With r2SCAN, we obtain for IrCo2 (space group P-3m1) (-2.4% [0001] uniaxial strain) (remark: not the ground state) a magnetic moment of 1.4 μB per atom.
With PBE, we obtain for VNbO4 (space group Pc) a magnetic moment of 0.3 μB per atom.
Calculations on CuCrOS (space group Pm) (+2.4% shear deformation between [010] and [100]) with PBE yield a magnetic moment of 0.0 μB per atom.
Calculations on cementite (Fe3C) (space group Pnma) with WC yield a magnetic moment of 1.5 μB per atom. When Fe3C (Pnma) is measured, the saturation moment per atom is 1.2 μB (cementite, 291 K, average per Fe atom at 18 C).
Calculations on Bi3CoO6 (space group P1) with r2SCAN yield a magnetic moment of 0.0 μB per atom.
Calculations on EuCo2Cd3 (space group Cmcm) with PBE+U yield a magnetic moment of 0.8 μB per atom.
Calculations on Ru2Rh3Co3 (space group P3m1) with PBE yield a magnetic moment of 0.7 μB per atom.
Calculations on MnFeGe (space group P6_3/mmc) ((0001) in-plane biaxial strain of +0.5%) with LAK yield a magnetic moment of 1.9 μB per atom.
With PBEsol, we obtain for LiMnSeTe (space group Cm) (+1.5% uniaxial strain along [100]) a magnetic moment of 0.0 μB per atom.
Calculations on Mo6NiSe8 (space group R-3) with LDA yield a magnetic moment of 0.0 μB per atom.
Calculations on CuZr (space group Pm-3m) (+0.8% uniaxial strain along [110]) with PBEsol (remark: doubtful) yield a magnetic moment of 0.1 μB per atom.
Calculations on CaMnC2O6 (space group R-3) with AM05 yield a magnetic moment of 0.5 μB per atom.
Calculations on AgFeC2O6 (space group R-3) (-3% [0001] uniaxial strain) with revPBE (remark: not the ground state) yield a magnetic moment of 0.5 μB per atom.
Calculations on Ca2Cr2SiO7 (space group P-42_1m) with r2SCAN yield a magnetic moment of 0.5 μB per atom.
Calculations on titanium nitride (space group I4/mmm) with LDA (VWN) yield a magnetic moment of 0.0 μB per atom.
With PBE, we obtain for MnFePtNi (space group Pmmm) (+1.5% biaxial strain in the (001) plane, other dimensions held) a magnetic moment of 1.8 μB per atom.
Calculations on La2RuScO6 (space group I4/m) with r2SCAN yield a magnetic moment of 0.1 μB per atom.
With r2SCAN, we obtain for Sr4MnSn3O12 (space group P4/mmm) a magnetic moment of 0.2 μB per atom.
Calculations on CsAgMnF6 (space group Imma) with r2SCAN yield a magnetic moment of 0.4 μB per atom.
With PBEsol+U, we obtain for Mn2GeMoO7 (space group Cm) a magnetic moment of 0.9 μB per atom.
With rSCAN, we obtain for YVAs2 (space group P4/mmm) ((001) in-plane biaxial strain of +3%) a magnetic moment of 0.0 μB per atom.
Calculations on MoNiSi (space group F-43m) with PBEsol yield a magnetic moment of 0.5 μB per atom.
Calculations on CoRuCu (space group P3m1) with SCAN yield a magnetic moment of 0.7 μB per atom.
Calculations on WReS3Se (space group P3m1) with PBE yield a magnetic moment of 0.1 μB per atom.